DFT results

At the DFT-PBEsol level, MgMo4AlC2 (P-6m2) (remark: without LO-TO splitting) shows a highest-frequency Γ mode without LO–TO splitting of 652 1/cm.

According to hybrid DFT (HSE06), SnCd4SeTe4 (R3m, #160) has a calculated E_g of 1.10 eV.

At the PET-OMat-S (machine-learned potential) level, BaMg4GeSi2 (P4/mmm, #123) shows a G_H of 37.23 GPa, a Hill-averaged Young's modulus of 89.00 GPa, an elastic modulus C11 of 97.51 GPa, an elastic modulus C12 of 21.31 GPa, an elastic modulus C13 of 27.97 GPa and an elastic modulus C33 of 88.77 GPa.

At the hybrid DFT (HSE06) level, YbCo2 (Fd-3m, #227) shows a total magnetic moment per atom of 1.01 μB per atom.

According to optB86b-vdW, BaPdN (P42/mmc, #131) has a DOS near E_F (about ±0.2 eV) of 0.431 states/eV per atom.

At the DFT (r2SCAN) level, AgAuHgSiSeTe3 (P1, #1) shows a heat of formation of -0.15 eV atom⁻¹.

At the DFT-PBEsol level, ordered In0.5Ga0.5Sb (P-4m2, #115) (+5.4% [110]/[001] shear strain) (remark: without LO-TO splitting) shows a highest-frequency Γ mode without LO–TO splitting of 208 1/cm.

According to DFT (r2SCAN), ScPtPd2 (P4/mmm, #123) (10 GPa) has a lowest zone-center optical phonon frequency (negative if imaginary) of 138.7 1/cm.

According to PBEsol on HSE06 bands + SOC, zinc oxide (R3m, #160) (remark: doubtful) has a mobility of electrons within the basal plane at T = 300 K of 372.6 cm²/Vs and a mean electron mobility transverse to the applied stress at 300 K of 372.6 cm²/Vs. As measured, ZnO (wurtzite, P63mc) has an electron mobility of 150 cm²/(V s) (single crystal, in the basal plane, 300 K, Hall mobility). As measured, ZnO (zincite, P63mc) has an electron mobility of 200 cm²/(V s) (lattice mobility).

At the hybrid DFT (HSE06) level, Rh2CuPb (Fm-3m, #225) shows a DOS near E_F (about ±0.2 eV) of 0.306 states/eV per atom and a mean carrier speed at the Fermi energy of 6.647 10⁵ m/s.

According to DFT (r2SCAN), hexagonal cadmium selenide (-1.5% strain applied along the [11-20] axis) has a ΔE vs. the undeformed cell of 0.870 meV per atom and a uniaxial stress σ (positive in tension) of -0.644 GPa.

According to DFT (r2SCAN), Zr3TiC (Pm-3m, #221) has a calculated density of 5.821 g/cm3, an avg. NN distance r_NN of 2.472 Å, a cell length a of 4.565 Å and a ⟨d⟩ from the C site to its 6 NNs of 2.283 Å.

According to PET-OMat-S (machine-learned potential), CaZn3Al (I4mm) has a G_H of 17.92 GPa, a Hill-averaged Young's modulus of 48.32 GPa, an elastic modulus C11 of 77.14 GPa, an elastic modulus C12 of 34.71 GPa, an elastic modulus C13 of 44.41 GPa and an elastic modulus C33 of 76.34 GPa.

At the PET-MAD-S 1.6 (machine-learned potential) level, HfSnSe2Te2 (C2/m, #12) (remark: doubtful: it relaxed to a cell whose proportions differ from the given one's by over 8%) shows a V/N of 30.7 Å³/atom.

At the optB86b-vdW level, ordered Mg0.75Cd0.25O (Pmm2, #25) shows a harmonic mean of the directional hole effective masses of 1.006 m0.

At the SevenNet-0 (machine-learned potential) level, ordered Hf1.75Zr0.25O (Cm, #8) shows a heat of formation of -1.71 eV atom⁻¹.

At the DFT-PBEsol level, ordered Rb0.5K0.5ZnAs (P-3m1, #164) shows a B_0 of 36 GPa.

According to Stillinger-Weber (force field), ordered Hg0.4Zn0.6S0.4Se0.6 (R3m, #160) (remark: without LO-TO splitting) has a highest-frequency Γ mode without LO–TO splitting of 425 1/cm.

According to EAM (force field), D019 WCo3 (P63/mmc, #194) ((10-10) in-plane biaxial strain of +3%, no out-of-plane cell relaxation) has a ΔE vs. the undeformed cell of -47.27 meV per atom and an average in-plane stress (tensile positive) of 3.448 GPa.

According to hybrid DFT (HSE06), NbCu (P2/m, #10) has a DOS near E_F (about ±0.2 eV) of 0.649 states/eV per atom.

According to hybrid DFT (HSE06), Y3InN (Pm-3m) (+1.5% biaxial strain in the (001) plane) (remark: without LO-TO splitting) has a highest-frequency Γ mode without LO–TO splitting of 419 1/cm.

At the DFT-PBEsol level, Cs2KInCl4 (P2/m, #10) shows a calculated E_g of 3.05 eV.

According to PET-MAD-S 1.6 (machine-learned potential), In7N2P4As (R3m, #160) (-0.75% strain applied along the [11-20] axis) (remark: without LO-TO splitting) has a highest-frequency Γ mode without LO–TO splitting of 532 1/cm.

According to hybrid DFT (HSE06), TiVSi (P4/nmm, #129) has a calculated E_g of 0.00 eV.